{"compound": "reaction of HF with TiF3–OTi(OH)3 (model compound for TiO2) that cleaves the Ti–O linkage in aqueous solution", "system": "pathway with the entering group first bound to the metal, at 1 M etchant with 3 more explicit waters", "method": "ωB97M-V/C-PCM//B3LYP-D4", "remark": "this method missed its lab check; includes the metal's uptake of water; the metal may hold too few waters; forms with a further bridge, which can be much lower, were left out", "ΔGRC relative to isolated reactants (T = 25 °C) [kJ mol⁻¹]": -51.8, "free energy of TS1 (Ti–F formation with H transfer) relative to the isolated reactants at 25 °C [kJ mol⁻¹]": -18.1, "Gibbs energy change at 25 °C from the separated reactants to the first intermediate (bond uncleaved, metal bearing a new group other than water) [kJ mol⁻¹]": -84.9, "ΔG(separated reactants → TS2) at 25 °C (H transfer) [kJ mol⁻¹]": -36.7, "ΔG(separated reactants → Int2) at 25 °C, with the bond still intact and a new ligand other than water on the metal [kJ mol⁻¹]": -61.0, "ΔG(separated reactants → Ti-O cleavage TS3) at 25 °C [kJ mol⁻¹]": -33.6}